r2SCAN with HSE06 band edges predicts that antisite zinc on the magnesium sublattice (ZnMg) in Mg$_3$O$_4$Zn [Pm$\bar{3}$m] (defect formation energy minimized over growth conditions) has a charge-state 0 formation energy (E$_F$ at the VB maximum) of 0.29 eV. HSE06 predicts that P on Si's site in Ca3Al3NbSi2O14 [P321] has a transition level ε(+1/0) measured from the VBM of 4.74 eV, a transition level ε(+1/0) measured down from the CBM of 0.85 eV, a transition level ε(0/-1) measured from the VBM of 5.40 eV and a transition level ε(0/-1) measured down from the CBM of 0.20 eV. r2SCAN+rVV10 gives P$_4$S$_{13}$V$_2$(0 0 1) surface [P$\bar{1}$] (S termination above S) a γ$_{surf}$ of 0.3 J m-2. r2SCAN with HSE06 band edges predicts that phosphorus substituting for silicon (PSi) in bridgmanite (MgO$_3$Si) has a transition level ε(+1/-1) measured from the VBM of 5.64 eV and a transition level ε(+1/-1) measured down from the CBM of 2.29 eV. r2SCAN+rVV10 with HSE06 band edges predicts that chlorine substituting for oxygen ($\mathrm{Cl_{O}}$) in O$_5$V$_2$ [Cmcm] (Wyck. 8f, x/a = 0, y/b = 0.04, z/c = 0.12) has a number of unpaired electrons in the +1 charge state of 0.00 and a number of unpaired electrons in the 0 charge state of 1. r2SCAN gives CoHf$_4$P(1 0 1) surface [P4/mcc] (2 Hf termination above CoP) an isotropic part of the surface stress tensor (positive for tension) of 2.4 N/m. HSE06 gives the (10-1) surface of BiTeSe [C2/m] (ending in Te over Bi, from the bulk band edges) a conduction band minimum below the vacuum level of 4.4 eV. r2SCAN predicts that the (10-10) surface of GdAuSn [P63mc] (ending in AuSn over 2 Gd) has a vacuum work function of 4.7 eV. HSE06 gives AlInP$_2$(1 0 0) surface [P$\bar{4}$m2] (InP termination above AlP, from the bulk band edges) a conduction band minimum below the vacuum level of 3.4 eV. HSE06 gives the (111) surface of LiBa2Cu3O6 [Fmmm] (ending in half a plane of Cu over O, from the bulk band edges) a conduction band minimum below the vacuum level of 3.4 eV. r2SCAN+rVV10 predicts that I-Cu$_2$S$_4$W has a formation energy of -0.5 eV/atom. r2SCAN gives MgSr$_4$Zn(1 0 0) surface [P4/mmm] (a half-occupied layer of Sr$_2$Mg termination above Sr$_2$Zn) a γ$_{surf}$ of 0.6 J m-2.